Simulation summary

- Pd4LaSr2Ge4 (No. 71): r2SCAN (remark: metallic, and in good metals electrons carry most of the heat) bulk/shear modulus ratio 2.57, v_l 4.27 km/s, v_t 2.16 km/s, average sound velocity 2.42 km/s, Debye temperature (Θ_D) 259 K, minimum lattice contribution to the thermal conductivity 0.61 W/m·K
- manaksite (MnNaKSi4O10): r2SCAN+U shifted to the HSE06 gap photon energy at which the direct absorption coefficient reaches 1 μm⁻¹ 5.65 eV, theoretical absorption threshold measured from the band-gap energy 1.47 eV, photon energy at which the direct absorption coefficient reaches 10 μm⁻¹ 7.77 eV, absorption coefficient at 589 nm from direct transitions 0.00 per μm, theoretical maximum power conversion efficiency of a 0.5 μm thick solar cell from direct absorption 0.0 %
- Fe3Ba2F10 (No. 14): r2SCAN+U elastic shear modulus 23.5 GPa, E 63.2 GPa, Poisson's coefficient ν 0.34, crystal density 4.92 g/cm^3, bulk modulus under hydrostatic loading 65.4 GPa, universal elastic anisotropy index 0.44
- Sr12As5N2 (C2/m): r2SCAN+rVV10 elastic shear modulus 16.8 GPa, E 43.6 GPa, Poisson's coefficient ν 0.30, crystal density 3.89 g/cm^3, bulk modulus under hydrostatic loading 36.6 GPa, universal elastic anisotropy index 0.73
- Cs2Cr2USe6 (C2/m): r2SCAN+rVV10 shortest Cr–Se bond length 2.58 Å, shortest U–Se bond length 2.80 Å, shortest Cs–Se bond length 3.50 Å
- BaCa2SbAs (P4mm): r2SCAN+rVV10 K_0 28 GPa
- SbPSe3 (No. 62): r2SCAN+rVV10 E(VB) − E(VB−1) 0.05 eV
- Ni4Sr2SbAs3 (No. 115): r2SCAN EFG V_zz (Sr) 1.50 ×10²¹ V/m², η_Q(Sr) 0.50, magnitude of the Sr quadrupole coupling constant 11.0 MHz, highest ν_NQR(Sr) 1.80 MHz, EFG V_zz (Sb) -23.8 ×10²¹ V/m², η_Q(Sb) 0.00